Compound & Symmetry & Case & Functional & Remark & Result \\
\hline
an isolated pair of neutral As and Os atoms & - & lowest electronic state found, classical scattering by the repulsive part of the potential, by centre-of-mass energy & scalar-relativistic LDA & not checked against measurements & σ$_{MT}$(E = 100 eV) 4.60 Å²; σ$_{MT}$(E = 300 eV) 3.02 Å²; σ$_{MT}$(E = 1000 eV) 1.72 Å²; σ$_{MT}$(E = 3000 eV) 0.965 Å² \\
wurtzite CdS & - & $\mathrm{P_{S}}$, atoms exchanged with reservoirs of the pure elements & r²SCAN+rVV10 with HSE06 band edges & not checked against measurements & defect formation enthalpy with the Fermi energy at midgap 2.44 eV; equilibrium charge state for a mid-gap Fermi level -1 e \\
polar orthorhombic (Pca21) ZrO$_2$ with Sc on 18.8% of the cation sites and compensating vacancies on 4.69% of the O sites & - & no applied stress, one quasirandom Zr$_{26}$Sc$_6$O$_{61}$ supercell, single-domain homogeneous reversal, Pbcm-mediated, O crossing from one side of the cation planes to the other & PBEsol & not checked against measurements; a more distorted form of the stress-free polar phase is lower & ferroelectric switching energy barrier 134.6 meV per formula unit; E$_{reversed}$ − E$_{initial}$ (dopants fixed in place) 8.5 meV per formula unit; half of the polarisation reversal 2P_s along the c-axis 68.0 μC/cm² \\
sublimation 1/2 Ga2(C2H4S2)2(Me)2(s) → GaC3H7S2(g) (C2H4S2 has SMILES [S-]CC[S-]) & - & molecular crystal, sp. gr. P-1, Z(primitive) = 1 & PBE0-D4//rev-vdW-DF2 & the same calculation in rev-vdW-DF2 missed its lab check on differences between like compounds; a free molecule has an imaginary mode & static energy of sublimation ΔE$_{sub}$, phonons and molecular vibrations excluded 141.9 kJ mol⁻¹; sublimation enthalpy ΔH$_{sub}$ at 298 K 136.3 kJ mol⁻¹ \\
the fcc Cu(111) / MnP-type PdSi(010) junction & - & listed from the bottom up, matched at 24:4 surface cells, strained by up to 1.4%, each crystal's close-packed rows turned from the last one's by 5° & RPBE & the same calculation in r2SCAN missed its lab check; an idealized interface & W$_a$ for PdSi over Cu 1.73 J m⁻² \\
Gd-doped, O-deficient tetragonal Hf$_{0.5}$Zr$_{0.5}$O$_2$ (P42/nmc) with Gd on 6.25% of cation sites and compensating vacancies on 1.56% of O sites & - & lattice-matched to the polar phase's (001) plane under +2% biaxial strain, own minimum-energy orientation, cation disorder from a single Hf$_{15}$Zr$_{15}$Gd$_2$O$_{63}$ SQS & r²SCAN+rVV10 & the tetragonal cell is distorted, and is tetragonal only on average & CN_eff(Gd) 6.6; mean Gd bond length 2.306 Å; CN_eff(Hf) 6.4; mean Hf bond length 2.115 Å; CN_eff(Zr) 6.5; mean Zr bond length 2.132 Å \\
F-terminated amorphous Al$_2$O$_3$ (7.2 F nm⁻²) & - & C atom (bonded to 3 H and N; one of 2 alike) of intact adsorbed HNMe2, coverage = 0.90/nm2 & HSE06 ΔSCF on r²SCAN+rVV10 geometries & its lab check passed, but had no case like this; one small patch, and a learned potential made the glass; the surface is metastable, as it has a lower form & C 1s binding energy (referenced to the vacuum level of the adsorbate-free surface, calibrated to one measured line) 292.50 eV \\
CF$_2$CF$_2$CFO + F⁺ + 2e⁻ channel in the electron ionization of gas-phase C$_2$F$_5$COF & - & parent molecule: pentafluoropropionyl fluoride & ωB97M-V//ωB97X-D3(BJ) & - & thermochemical threshold at 0 K 22.76 eV \\
Pt$_2$Al$_3$ & P-3m1, no. 164 & random substitution of platinum by aluminum, mean over directions with stationary atoms, defect-to-lattice-site ratio 6.0:100, or 15% of the platinum positions & PBEsol + Kubo-Greenwood & not checked against measurements & ρ$_{res}$ 74.5 μΩ cm; residual resistivity per unit defect concentration 12 μΩ cm per % of sites \\
aqueous-phase reaction between SiF(SiH$_3$)$_3$ and H$_3$PO$_4$ giving Si(SiH$_3$)$_3$(OP(O)(OH)$_2$) and HF & - & undissociated solutes at 1 mol L⁻¹ in pure water, no explicit solvent molecules & ωB97M-V/SMD//B3LYP-D4 & checked against only a few measurements; the continuum hydrates HF too weakly & free energy of reaction ΔG$_r$ (T = 25 °C) 31.5 kJ mol⁻¹; Δ$_r$E (electronic) 18.8 kJ mol⁻¹ \\
dissociation of adsorbed CH$_2$NH$_2$ into adsorbed CHNH$_2$ and H on Mo/N-terminated β-Mo$_2$N(001) & - & - & harmonic transition-state theory on optB88-vdW//rev-vdW-DF2 & the same calculation in rev-vdW-DF2 missed its lab check on barriers & log10(k$_{rev}$/s⁻¹) at 300 °C, per site at unit coverages 6.9 \\
the reaction Mo(C6H6)* → Mo* + C6H6* on Mo(110) precovered with 10.7 O per nm² & - & 1.12 nm² cell & r²SCAN+rVV10//rev-vdW-DF2 & the same calculation in rev-vdW-DF2 missed its lab check on clean surfaces' barriers; the layer rearranges into a higher form than its reference, and a lower one may exist; the layer has a lower arrangement that the search missed; only an estimate, as no saddle converged & activation energy of the reverse reaction from the separately adsorbed products 1.46 eV \\
CsHgBr$_3$ & Pm-3m, no. 221 & after r2SCAN structural relaxation & PBEsol & without dispersion, so weakly bound layers or chains may lie too far apart & ρ₀λ product (constant mean free path approximation) 85.9 ×10⁻¹⁶ Ω m² \\
Ru(0001), with a full layer of H in fcc hollows & - & C atom (in C4H9O; bonded to 2 H, O and C) of reacted butanal (turned into C4H9O (with H from the slab, on Ru)), coverage 0.99 per nm² & r²SCAN ΔSCF on r²SCAN+rVV10 geometries & its lab check passed, but had no case like this; other products may be lower & E$_B$(C 1s) (E$_F$ = 0, calibrated to one experimental line) 285.88 eV \\
the gas-phase protolysis CoCp2 + HCl → CoCpCl + CpH & - & - & r²SCAN-D4 on a saddle from the learned potential OrbMol-v2 & not checked against measurements; DFT didn't confirm this saddle & transition-state electronic energy relative to the separated reactants (quartet path) 61.0 kJ/mol \\
180° domain wall on (100) in ferroelectric orthorhombic Pca2_1 Hf$_{0.5}$Zr$_{0.5}$O$_2$ with La substituted for Hf at the wall & - & tetragonal displacement pattern kept, in-register polar layers, alternating cation planes normal to c, defect charge state -1, fractional position (0, 0, 0) in the nonpolar parent structure, one defect for every 51 Å² of wall & r²SCAN on r²SCAN+rVV10 geometries & not checked against measurements; uncorrected for its images' field, which can attract the wall & unsigned energy difference of the defect between the two domains 0.028 eV \\
cubic boron arsenide & - & Zn-on-B substitution, -1 charge state, excluding phonon scattering by free carriers & HSE06 (partly with r²SCAN force constants) + T-matrix and Boltzmann transport & the same calculation in r2SCAN missed its lab check on dopants that give free carriers & phonon thermal conductivity at room temperature and a defect density of 1 × 10¹⁷ cm⁻³ 1590 W/(m K); k$_L$ (300 K, defect conc. 1e18 cm⁻³) 1310 W/(m K); k$_L$ (300 K, defect conc. 1e19 cm⁻³) 580 W/(m K); 300 K lattice thermal conductivity at a defect density of 1E20 cm-3 163 W/(m K); κ$_{lat}$(300 K) at a defect concentration of 1×10²¹ cm⁻³ 57.3 W/(m K) \\
amorphous In-Ga-Zn oxide (In:Ga:Zn = 3:1:1) & - & O atom (bonded to 3 In; 2.94 Å from the defect) at an O vacancy holding one H (charge +1; as H on metal; the missing O was bonded to 1 In and 3 Zn; nearest metals Zn at 2.0 Å, Zn at 2.1 Å, Zn at 2.4 Å, In at 2.5 Å and In at 3.0 Å) & LAK on r²SCAN geometries & such values missed their lab check; a learned potential made the glass & nuclear quadrupole coupling constant C_Q of ¹⁷O 4.51 MHz \\
oxidative addition [Ir(Me-amd)(CO)$_2$] + HCl → [IrH(Me-amd)Cl(CO)$_2$] in the gas phase & - & Me-amd: N,N'-dimethylacetamidinate & transition-state theory with Eckart tunneling on PW6B95-D3(BJ)//ωB97X-D3(BJ) & the same calculation in ωB97M-V missed its lab check on rates; may be far slower at low pressure & common logarithm of the high-pressure limiting rate coefficient in cm³ molecule⁻¹ s⁻¹ at 100 °C -21.6; common logarithm of the high-pressure limiting rate coefficient in cm³ molecule⁻¹ s⁻¹ at 200 °C -20.0; common logarithm of the high-pressure limiting rate coefficient in cm³ molecule⁻¹ s⁻¹ at 300 °C -18.8; common logarithm of the high-pressure limiting rate coefficient in cm³ molecule⁻¹ s⁻¹ at 400 °C -18.0 \\
amorphous InGaZnO$_4$ & - & O atom (neighbours Ga at 1.91 Å (which has 5 O), Zn at 2.01 Å (5 O), In at 2.08 Å (4 O); 2.61 Å from the defect) at an O vacancy (charge 0; the missing O was bonded to 2 In, 1 Ga and 1 Zn; nearest metals In at 1.8 Å, Zn at 1.9 Å, Ga at 2.2 Å, In at 2.7 Å and Zn at 3.2 Å) & r2SCAN & such values missed their lab check; a learned potential made the glass & nuclear quadrupole coupling constant C_Q of ¹⁷O 4.59 MHz; electric field gradient asymmetry parameter 0.59 \\
WCoP & Pnma, no. 62 & after r2SCAN structural relaxation, unit cell with b < a < c & r²SCAN+SOC + Boltzmann transport with a constant mean free path & the same calculation in r2SCAN missed its lab check; the mean Hall coefficient's sign depends on the scattering that is assumed; so anisotropic that a polycrystal's value can lie far from the mean & ordinary low-field Hall coefficient R$_H$ for B ∥ a at 295 K (negative for electrons) 2.53 ×10⁻¹⁰ m³/C; ordinary R$_H$ (B ∥ b, B → 0, 295 K) -4.37 ×10⁻¹⁰ m³/C; low-field ordinary R$_H$ (295 K, H ∥ c) -1.52 ×10⁻¹⁰ m³/C; orientation-averaged normal Hall coefficient at 295 K (low field, negative for n-type conduction) -1.12 ×10⁻¹⁰ m³/C \\
OH-terminated m-HfO$_2$(-111) (terminal OH: 2.3 nm⁻², bridging OH: 2.3 nm⁻²) & - & surface O atom (bonded to H and Hf, and to Si of the adsorbate; donating an H bond to Cl; 0.1 Å above the adsorbate-free surface's top heavy atom) beside reacted SiH3Cl (split into SiH3 (on Hf and O) and Cl (on Hf)), coverage = 0.76/nm2 & r²SCAN+rVV10 & other products may be lower & O–H bond length 0.99 Å; O–Hf bond length 2.18 Å; length of the O-Si bond to the adsorbed species 1.73 Å; H···A contact length of the donated hydrogen bond (A = Cl) 2.13 Å \\
diamond-cubic Ge & Fd-3m & interstitial Ge, at the measured lattice, charge +1, spin 1/2, about Cs symmetry, nucleus: Ge with 4 Ge at 2.41 to 2.55 Å, part of the defect and with the most spin & r²SCAN on HSE06 geometries & this charge is never the stable one & N↑ − N↓ in the atom's Voronoi cell 0.380 electrons \\
Si-I & - & $\mathrm{Fe_{Si}}$, charge +1, spin 3/2, about Cs symmetry, nucleus: Si with 4 Si at 2.36 to 2.37 Å, 5.98 Å from the atom with the most spin, mean of 2 alike & HSE06 & not fully relaxed; may be spin-contaminated; not a gapped ground state in this method; sensitive to the k-mesh & N↑ − N↓ in the atom's Voronoi cell -0.019 electrons; s contribution to the site's PAW-sphere spin magnetisation -0.001 electrons; p-projected spin magnetization within the atom's PAW sphere -0.008 electrons \\